* the reaction cyclo[CCHCH(O)CHCH]* + O* → cyclo[CCCH(O)CHCH]* + OH* on Mo(321): RPBE//rev-vdW-DF2 reaction barrier referenced to the separately adsorbed reactants 1.46 eV